glassy Ga<sub>6</sub>Ge<sub>18</sub>Se<sub>76</sub> (at.%)
functional: r2SCAN+D3
remark: a learned potential made the glass
E<sub>form</sub>: -0.164 eV atom⁻¹

amorphous As42Te58
functional: r2SCAN+D3
remark: a learned potential made the glass
E<sub>form</sub>: 0.112 eV atom⁻¹

amorphous Ge34Ga8Te58
functional: r2SCAN+D3
remark: a learned potential made the glass
E<sub>form</sub>: -0.0150 eV atom⁻¹

glassy Ge<sub>18</sub>Si<sub>20</sub>Te<sub>34.1</sub>Se<sub>27.9</sub> (at.%)
functional: r2SCAN+D3
remark: a learned potential made the glass
E<sub>form</sub>: -0.118 eV atom⁻¹

glassy Ge<sub>17</sub>As<sub>18</sub>Se<sub>65</sub> (at.%)
functional: r2SCAN+D3
remark: a learned potential made the glass
E<sub>form</sub>: -0.113 eV atom⁻¹

glassy Ge<sub>11.5</sub>As<sub>34</sub>Se<sub>54.5</sub> (at.%)
functional: r2SCAN+D3
remark: a learned potential made the glass
E<sub>form</sub>: -0.0707 eV atom⁻¹

amorphous Al55Si36Y9 oxide
functional: DFT (r2SCAN)
remark: a learned potential made the glass
E<sub>form</sub>: -3.094 eV atom⁻¹

glassy Al<sub>2</sub>O<sub>3</sub>–Y<sub>2</sub>O<sub>3</sub>–SiO<sub>2</sub> (61.9 mol% Al<sub>2</sub>O<sub>3</sub>, 15 mol% Y<sub>2</sub>O<sub>3</sub>, 23 mol% SiO<sub>2</sub>)
functional: DFT (r2SCAN)
remark: a learned potential made the glass
E<sub>form</sub>: -3.211 eV atom⁻¹

glassy Ge<sub>22.5</sub>Sb<sub>13</sub>Se<sub>64.5</sub> (at.%)
functional: r2SCAN+D3
remark: a learned potential made the glass
E<sub>form</sub>: -0.193 eV atom⁻¹

glassy Ge<sub>33</sub>Se<sub>67</sub> (at.%)
functional: r2SCAN+D3
remark: a learned potential made the glass
E<sub>form</sub>: -0.178 eV atom⁻¹

glassy Si<sub>0.68</sub>Y<sub>0.18</sub>Al<sub>0.14</sub>O<sub>1.04</sub>N<sub>0.53</sub>
functional: DFT (r2SCAN)
remark: a learned potential made the glass
E<sub>form</sub>: -2.389 eV atom⁻¹

glassy As<sub>19</sub>Se<sub>81</sub> (at.%)
functional: r2SCAN+D3
remark: a learned potential made the glass
E<sub>form</sub>: 0.0387 eV atom⁻¹